DFT results

According to rev-vdW-DF2//r2SCAN+rVV10, the etch step (*Ge)GeH3 + *Ge-H → *Ge + *Ge + GeH4(g) (GeH4 leaving, with a neighbour's H; once the site has reacted with 2 H2) on Ge(100)-(2×1), with one H on each dimer atom (1.28 nm² cell) (remark: r2SCAN+rVV10 missed its lab check on barriers; may include the relief of strain in an etched pit) has a reverse barrier from the adsorbed products of 0.49 eV. At the RPBE//r2SCAN+rVV10 level, the reaction Si3H8(g) + H* → SiH3* + Si2H6(g) (exchange with a surface group; the molecule's Si atom gives one of its own H atoms to the leaving group, and takes the surface's) at a surface Si atom on Si(111):H (1.15 nm² cell) (remark: not checked against measurements; a higher saddle may lie on the way) shows a backward barrier, largest climb from a minimum to a saddle of 1.94 eV.